Calculations on arsenic incorporated on the oxygen sublattice (As_O) in beta-Ga2O3 (charge +1, on the O site with 3 Ga at 1.84 to 1.94 Å, atom: Ga with 3 O at 1.85 to 1.90 Å and 1 As at 2.29 Å, 2.3 Å from the defect) with r²SCAN yield a QTAIM atomic charge of Ga in the ground state of 1.73 e and a defect-induced change in the Bader charge on gallium of -0.27 e.
Calculations on the aqueous cleavage of the Si-N bond of Si(NH2)(OH)2-NH2 (a cluster model of silicon nitride) by F⁻ (3 further explicit waters, etchant at 1 mol/L, associative path) with ωB97M-V/C-PCM//B3LYP-D4 (remark: this method missed its lab check) yield a Gibbs free energy of association of the separated reactants into the reactant complex at 25 °C of 15.0 kJ mol⁻¹, a Gibbs free energy of the first transition state (Si-F bond formation) relative to the separated reactants at 25 °C of 57.9 kJ mol⁻¹, a ΔG for forming the first intermediate, an adduct, from the separate reactants at 25 °C of 34.2 kJ mol⁻¹, a G(TS2) − G(separated reactants) for H transfer at 25 °C of 48.3 kJ mol⁻¹, a Gibbs free energy of the second intermediate (adduct) relative to the separated reactants at 25 °C of 36.6 kJ mol⁻¹ and a relative free energy ΔG of the adduct INT3 at 25 °C with the separated reactants as reference of 29.4 kJ mol⁻¹.
With r²SCAN, we obtain for the 1/2⟨110⟩{001} edge dislocation in SiC (F-43m) (Burgers vector 1/2⟨110⟩, line along ⟨110⟩, glide plane (001), core structure: 5/7 ring, dipole array with cores 15 Å apart) (remark: not checked against measurements; the crystal between the cell's cores is strongly sheared) a minimum bond angle at the Si core of 97 °, a largest bond angle in the Si core of 129 °, a minimum relative change in atomic Voronoi volume at the Si core, relative to bulk of -11.1 % and a maximum change in atomic Voronoi volume relative to bulk at the Si core of 32.7 %.
Calculations on an O atom (bonded to 2 In and 2 Zn at 1.90 to 2.23 Å) in amorphous InGaZnO4 quenched at 270 K/ps (pristine, quenched model 7) with r2SCAN with semicore states (remark: such values missed their lab check; a learned potential made the glass) yield a ¹⁷O quadrupolar coupling constant C_Q of 2.57 MHz.
Calculations on tricarbonyl(2,3-dimethylbutadiene)ruthenium adsorbed on a full inhibitor layer of acetylacetone (enol) (bound by Hacac + NH2* → C5H7O2* + NH3; 3.4 per nm²) on a-Si3N4 with 4.3 NH2/nm² and 4.3 NH/nm² (supercell area of 1.16 nm²) with transition-state theory on optB88-vdW//r2SCAN+rVV10 (remark: not checked against measurements; one patch of a glass that a learned potential made; the slab has a lower form; with estimated vibrations) yield a decadic logarithm of the molecular desorption rate constant in s⁻¹ at 150 °C of 10.6, a decadic logarithm of the molecular desorption rate constant in s⁻¹ at 250 °C of 12.1 and a decadic logarithm of the molecular desorption rate constant in s⁻¹ at 350 °C of 13.1.
With rev-vdW-DF2, we obtain for a 5-atom Sn cluster on bare α-Al2O3(0001) (lowest form found, unreacted with the surface) (remark: the same calculation in r2SCAN+rVV10 missed its lab check; the program warned about an electronic state; the flat form isn't level) a binding energy per atom relative to free atoms (positive = bound) of 2.96 eV.
With PBE0-D3(BJ), we obtain for gaseous VF3 a shortest V-F bond in the coordination sphere of the central atom of 1.733 Å, a max. V-F bond length (central atom to ligand) of 1.749 Å, a q(V) of the central atom, IAO of 1.57 e and an atoms-in-molecules (AIM) charge of the central V atom of 1.98 e.
Calculations on N on O's site in amorphous In-Ga-Zn oxide (In:Ga:Zn = 3:2:1) (at an O site originally bonded to Ga at 1.85 Å, Ga at 1.88 Å, In at 2.20 Å) with HSE06 (remark: a learned potential made the glass; not checked against measurements, and a related check on crystals missed; a single hole may be bound too weakly; one site in one model) yield an effective correlation energy U of 0.43 eV.
Calculations on the reaction Zr(NMe2)4 → Zr(NMe2)3* + NMe2* (Zr(NMe2)4 = tetrakis(dimethylamido)zirconium) at a full inhibitor layer of (dimethylamino)trimethylsilane (bound by SiMe3(NMe2) → SiC5H14N* + ½ H2; 2.0 per nm²) on bare (110) face of tungsten (1.48 nm² surface unit cell, gas-phase pressure of 10 Pa) with transition-state theory on r2SCAN+rVV10 (remark: not checked against measurements; other bonds change too; the inhibitors move aside, over an unknown barrier; the product can fall back, so it assumes a further step that takes 1 s; with estimated vibrations) yield a log₁₀ of the net reaction rate per surface site (s⁻¹) at 150 °C, side reactions ignored of -18.3, a log₁₀ of the net reaction rate per surface site (s⁻¹) at 250 °C, side reactions ignored of -18.7 and a log₁₀ of the net reaction rate per surface site (s⁻¹) at 350 °C, side reactions ignored of -19.0.
With RPBE on r2SCAN geometries, we obtain for the recoil ejection of H from the surface of amorphous SiO2 with 2.1 OSiMe3 and 2.1 OH per nm² (outermost H atom with 1 H-C bond to the surface, recoil along the outward surface normal, 1.45 nm² cell, 0 K) (remark: not checked against measurements; a learned potential made the glass) an energy to remove a neutral H atom to infinity without relaxation of 4.76 eV.
Calculations on the gas-phase reaction V(NtBu)(OiPr)3 → V(NtBu)(OH)(OiPr)2 + propene with transition-state theory on ωB97M-V//PBE0-D3(BJ) (remark: not checked against measurements) yield a log10(k∞/s⁻¹) at 200 °C of -14.3, a log10(k∞/s⁻¹) at 300 °C of -9.3 and a log10(k∞/s⁻¹) at 400 °C of -5.8.
Calculations on YAu2Si2 (I4/mmm) ((110) top surface, current in that plane and perpendicular to [1-11], single crystal with fully diffuse surfaces) with r2SCAN + a Boltzmann size-effect model (remark: not checked against measurements; its bulk resistivity comes from a calculation that missed its lab check) yield a resistivity at 295 K for a film thickness of 5 nm of 34.2 μΩ cm, a resistivity at 295 K for a film thickness of 10 nm of 26.5 μΩ cm and a resistivity at 295 K for a film thickness of 20 nm of 22.3 μΩ cm.